At the r2SCAN level, Na8CaPd [Cmcm] shows a volume of 35 Å³/atom.

According to r2SCAN, ordered Ga0.2Al0.8N [Imm2] has a shear modulus of 128 GPa and a Young's modulus of 318 GPa.